Ti8CN2 in C2/m
functional: phonons alone in r2SCAN, at 300 K
mean free path of electrons at 300 K in r2SCAN, with any correction for spin-orbit coupling: 4.8 nm
phonon-limited resistivity at 300 K: 88.35 μΩ cm